At the PET-OMat-S+D3(BJ) (machine-learned potential) level, SbF$_3$ in Cmcm shows a lowest zone-center optical phonon frequency (negative if imaginary) of -136.8 cm⁻¹.
According to rev-vdW-DF2, BaHfBi$_2$ in R$\bar{3}$m has a lowest zone-center optical phonon frequency (negative if imaginary) of 71.15 cm⁻¹.
At the r2SCAN level, Sr3V2O8 in R-3m (+3% biaxial strain in the (10-10) plane) shows a lowest zone-center optical phonon frequency (negative if imaginary) of -78.38 cm⁻¹, an orientationally averaged electronic relative permittivity ε$_r$,∞ of 3.534 and an orientationally averaged refractive index in the long-wavelength limit of 1.880.
According to r2SCAN, Mg2LiInS4 in I-42m has a lowest zone-center optical phonon frequency (negative if imaginary) of 108.1 cm⁻¹, an orientationally averaged electronic relative permittivity ε$_r$,∞ of 4.156, an orientationally averaged refractive index in the long-wavelength limit of 2.039 and a n$_e$ − n$_o$ of 0.028.
According to PET-OMAD-S (machine-learned potential), MoPtZn in P4mm has a lowest zone-center optical phonon frequency (negative if imaginary) of 67.78 cm⁻¹.
According to PET-OMat-S (machine-learned potential), ordered Ge$_{0.625}$Si$_{0.375}$ in Cm ((010) in-plane biaxial strain of +2%, no out-of-plane cell relaxation) has a lowest zone-center optical phonon frequency (negative if imaginary) of 73.37 cm⁻¹.
At the LDA level, TaWAs$_2$ in Imm2 shows a lowest zone-center optical phonon frequency (negative if imaginary) of 123.0 cm⁻¹.
At the PBEsol level, CuScO$_2$ in Pna2$_1$ shows a lowest zone-center optical phonon frequency (negative if imaginary) of 66.94 cm⁻¹.
At the MACE-MPA-0 (machine-learned potential) level, Cu$_5$Ge in R32 shows a lowest zone-center optical phonon frequency (negative if imaginary) of 94.19 cm⁻¹.
According to HISS, Zr$_2$MoAu in Fm$\bar{3}$m ((001) in-plane biaxial strain of +3%, no out-of-plane cell relaxation) has a lowest zone-center optical phonon frequency (negative if imaginary) of 113.9 cm⁻¹.
According to PBEsol, MgZn5Se6 in Pmm2 has a lowest zone-center optical phonon frequency (negative if imaginary) of 41.87 cm⁻¹, an orientationally averaged electronic relative permittivity ε$_r$,∞ of 6.901, a Tr(κ$_L$)/3 at room temperature of 12.05 W/m-K, a directionally averaged lattice thermal conductivity at room temperature without isotope scattering of 12.47 W/m-K and an orientationally averaged refractive index in the long-wavelength limit of 2.627.
According to rVV10, CS2 in Cmce (at 3 GPa) has a lowest zone-center optical phonon frequency (negative if imaginary) of 66.02 cm⁻¹.
According to PBEsol, Na$_2$PbI$_4$ in Cmmm ((001)-plane biaxial strain: -1.2%) has a lowest zone-center optical phonon frequency (negative if imaginary) of 29.67 cm⁻¹, an orientationally averaged electronic relative permittivity ε$_r$,∞ of 4.513 and an orientationally averaged refractive index in the long-wavelength limit of 2.124.
According to r2SCAN, ReFe4 in I4/mmm has a lowest zone-center optical phonon frequency (negative if imaginary) of 136.2 cm⁻¹.
At the r2SCAN level, CaMg$_5$Se$_6$ in C2/m ((100)-plane biaxial strain: +0.5%) shows a lowest zone-center optical phonon frequency (negative if imaginary) of 91.70 cm⁻¹, an orientationally averaged electronic relative permittivity ε$_r$,∞ of 5.690 and an orientationally averaged refractive index in the long-wavelength limit of 2.385.
At the PBEsol level, Ga$_3$AsSb$_2$ in I$\bar{4}$m2 shows a lowest zone-center optical phonon frequency (negative if imaginary) of 50.65 cm⁻¹, a Tr(κ$_L$)/3 at room temperature of 18.83 W/m-K, a phonon thermal conductivity perpendicular to the c-axis at room temperature of 20.16 W/m-K, a c-axis lattice thermal conductivity at room temperature of 16.19 W/m-K and a directionally averaged lattice thermal conductivity at room temperature without isotope scattering of 19.21 W/m-K.
At the r2SCAN level, MnCoZn4 in P4/mmm (-3% uniaxial strain along [100], other dimensions held) (remark: doubtful) shows a lowest zone-center optical phonon frequency (negative if imaginary) of 96.17 cm⁻¹.
According to HSE06, Mg$_3$VO$_4$ in P2/c ((100) in-plane biaxial strain of -3.6%, no out-of-plane cell relaxation) has a lowest zone-center optical phonon frequency (negative if imaginary) of 227.5 cm⁻¹.
According to HSE06, ZrSi2C3 in Imm2 has a lowest zone-center optical phonon frequency (negative if imaginary) of 176.2 cm⁻¹.
According to PET-OMat-S (machine-learned potential), CaLaRhNi in Amm2 has a lowest zone-center optical phonon frequency (negative if imaginary) of 78.47 cm⁻¹.
According to r2SCAN, ordered Mo$_{0.25}$W$_{0.75}$O$_3$ in Pm ((001)-plane biaxial strain: +1.6%) has a lowest zone-center optical phonon frequency (negative if imaginary) of -212.4 cm⁻¹.
At the PBEsol level, Pb$_2$GeTe$_2$F$_2$ in P$\bar{4}$m2 shows a lowest zone-center optical phonon frequency (negative if imaginary) of 23.27 cm⁻¹.
According to PBEsol, IrAlF$_6$ in R$\bar{3}$ has a lowest zone-center optical phonon frequency (negative if imaginary) of 156.0 cm⁻¹.
According to PBEsol, Ag$_3$Cu$_2$In in P$\bar{6}$m2 has a lowest zone-center optical phonon frequency (negative if imaginary) of 46.41 cm⁻¹.
At the PBEsol level, BaPtGa3 in I4mm shows a lowest zone-center optical phonon frequency (negative if imaginary) of 72.65 cm⁻¹, an e-ph resistivity at room temperature (I ∥ ab) of 21.88 uOhm cm, a phonon-limited electrical resistivity ρ$_c$ at room temperature of 39.80 uOhm cm, a total EPC strength λ of 0.609 and a mean free path l$_e$ of conduction electrons at room temperature of 5.899 nm.
At the r²SCAN+D3(BJ) level, ZrTi$_2$Se$_6$ in R$\bar{3}$ ((0001)-plane biaxial strain: +3%) shows a lowest zone-center optical phonon frequency (negative if imaginary) of 60.55 cm⁻¹.
According to r2SCAN, Ge4C in R3m (+3% biaxial strain in the (0001) plane, other dimensions held) has a lowest zone-center optical phonon frequency (negative if imaginary) of 54.09 cm⁻¹.
At the rev-vdW-DF2 level, AgZnGe in F$\bar{4}$3m shows a lowest zone-center optical phonon frequency (negative if imaginary) of 125.0 cm⁻¹.
At the HSE06 level, Ti3Zn2Sn in P4/mmm (on the lattice of Ti3Zn2Ga) shows a lowest zone-center optical phonon frequency (negative if imaginary) of 95.57 cm⁻¹.
At the r2SCAN level, Ti$_2$Si in I4/mcm shows a lowest zone-center optical phonon frequency (negative if imaginary) of 166.7 cm⁻¹.
At the PBEsol level, HfTiAg in P4/nmm shows a lowest zone-center optical phonon frequency (negative if imaginary) of 74.80 cm⁻¹.
According to BEEF-vdW, LaScGa2 in P4/mmm has a lowest zone-center optical phonon frequency (negative if imaginary) of 103.7 cm⁻¹.